Simulation summary

According to PET-OMat-S (machine-learned potential), MgZn5O6 in P3m1 (+1% biaxial strain in the (0001) plane) has a volume per atom of 12.5 Å³ per atom.